Computed values

r2SCAN run on RbV8O16 in P-1 finished: computed lowest unoccupied minus highest occupied band energy on the Brillouin-zone sampling grid (can exceed the band gap, 0 if smaller than 0.1 eV) = 0.00 eV
PBE+U run on LiLaMn2F8 in I422, #97 finished: computed lowest unoccupied minus highest occupied band energy on the Brillouin-zone sampling grid (can exceed the band gap, 0 if smaller than 0.1 eV) = 4.41 eV
PBE run on Fe2PdZn in Pmm2, #25 finished: computed lowest unoccupied minus highest occupied band energy on the Brillouin-zone sampling grid (can exceed the band gap, 0 if smaller than 0.1 eV) = 0.00 eV
PBE run on ScFe12B6 in R-3m, #166 finished: computed lowest unoccupied minus highest occupied band energy on the Brillouin-zone sampling grid (can exceed the band gap, 0 if smaller than 0.1 eV) = 0.00 eV